Simulation summary

[HSE06] 4H-SiC [P63mc], B on C's site next to P on C's site, 4H polytype, charge +1, spin 1/2, on the quasi-cubic site of C and the quasi-cubic site of C, about C1 symmetry, nucleus: Si with 3 C at 1.88 to 1.89 Å and 1 B at 1.94 Å, 1.94 Å from the atom with the most spin, mean of 2 alike (remark: the isotropic part lacks core polarization): weakest principal silicon-29 hyperfine coupling = 17.5 MHz, median-magnitude eigenvalue of A(²⁹Si) = 18.2 MHz, ²⁹Si A-tensor eigenvalue of greatest magnitude = 19.2 MHz
[HSE06] Si, substitutional Au neighboring an interstitial vanadium atom, charge 0, spin 1, about C3v symmetry, nucleus: Si with 3 Si at 2.34 to 2.41 Å, 1 Au at 2.44 Å and 1 V at 2.74 Å, 2.74 Å from the atom with the most spin, mean of 3 alike (remark: the isotropic part lacks core polarization): weakest principal silicon-29 hyperfine coupling = 27.2 MHz, median-magnitude eigenvalue of A(²⁹Si) = 30.0 MHz, ²⁹Si A-tensor eigenvalue of greatest magnitude = 40.0 MHz
[HSE06] sinoite (Si2N2O), Co-on-Si substitution (Co_Si), charge -1, spin 2, about C1 symmetry, nucleus: Si with 1 O at 1.63 Å and 3 N at 1.68 to 1.74 Å, 3.06 Å from the atom with the most spin (remark: the isotropic part lacks core polarization): weakest principal silicon-29 hyperfine coupling = -1.23 MHz, median-magnitude eigenvalue of A(²⁹Si) = -1.86 MHz, ²⁹Si A-tensor eigenvalue of greatest magnitude = -3.29 MHz